Computed values

rock-salt CdS [Fm-3m], started as rocksalt by LDA (remark: doubtful: it includes the strain energy of another functional's geometry) => ΔE relative to the ZB phase 55.36 meV/atom
GaP (gallium(III) phosphide) [P63/mmc, No. 194] by GFN1-xTB (tight binding) => ΔE relative to the ZB phase 405.1 meV/atom
4H-SiC [P63mc], started as P63mc (form 1) by revPBE (remark: doubtful: it includes the strain energy of another functional's geometry) => ΔE relative to the ZB phase -0.46 meV/atom